Computed values

- ordered PdTe₀.₅SeS₀.₅ in P2₁, (100) surface plane, 18.3 Å film: DFT (r2SCAN) DOS within ~0.2 eV of E_F 0.331 states/eV per atom
- ordered HfSb₀.₅As₀.₂₅P₀.₂₅ in P-3m1, (11-20) surface plane, 9.5 Å film: optB88-vdW DOS within ~0.2 eV of E_F 0.431 states/eV per atom
- LaAuGe in P-6m2, (11-20) surface plane, 4.4 Å film: hybrid DFT (HSE06) DOS within ~0.2 eV of E_F 0.578 states/eV per atom
- LaPdCuGa in R3m, (11-20) surface plane, 6.5 Å film: AM05 DOS within ~0.2 eV of E_F 0.733 states/eV per atom
- ordered Ta₀.₅Nb₀.₅N in P-6m2, (11-20) surface plane, 4.4 Å film: DFT (r2SCAN) DOS within ~0.2 eV of E_F 0.788 states/eV per atom
- BaCo₂B₂ in I4/mmm, (101) surface plane, 13.7 Å film: DFT (LDA) DOS within ~0.2 eV of E_F 0.483 states/eV per atom
- YPdBi₂ in P4/nmm, (101) surface plane, 8.2 Å film: vdW-DF3-opt2 DOS within ~0.2 eV of E_F 0.670 states/eV per atom
- V₃N₂ in R-3c: DFT (LDA) DOS within ~0.2 eV of E_F 0.745 states/eV per atom
- RuRh₄ in I4/m: DFT-PBEsol DOS within ~0.2 eV of E_F 1.181 states/eV per atom, G_VRH 187.7 GPa, E_VRH 467.5 GPa, second-order elastic constant C11 524.2 GPa, second-order elastic constant C12 181.7 GPa, second-order elastic constant C13 212.6 GPa
- TaPt5 in Cmmm, (010) surface, 11.8 Å film: EV93 DOS within ~0.2 eV of E_F 0.707 states/eV per atom
- HfPd2Au6, (100) film, about 12 Å thick (on the ordered crystal's own axes), with Ag for the outermost Au: DFT (r2SCAN) DOS within ~0.2 eV of E_F 0.417 states/eV per atom
- AgSeO₃ in P2₁/m, 2D slab, 2 layers: HSE03 DOS within ~0.2 eV of E_F 0.400 states/eV per atom
- Ti₃Zn₂O in P4₁32, (001) surface plane, 10.1 Å film: DFT (r2SCAN) DOS within ~0.2 eV of E_F 0.798 states/eV per atom
- Ni₂CuAl₄ in Amm2, (010) surface plane, 6.9 Å film: DFT-PBEsol DOS within ~0.2 eV of E_F 0.476 states/eV per atom
- CoAg₃Cu₂ in C2/m, (100) surface plane, 12.3 Å film: DFT (r2SCAN) DOS within ~0.2 eV of E_F 0.357 states/eV per atom, spin polarisation near the Fermi level -25.01 %, maximum atom-resolved spin moment 1.926 Bohr magnetons
- HfTiAuCu in P4mm, (110) surface plane, 6.9 Å film: DFT (LDA) DOS within ~0.2 eV of E_F 0.894 states/eV per atom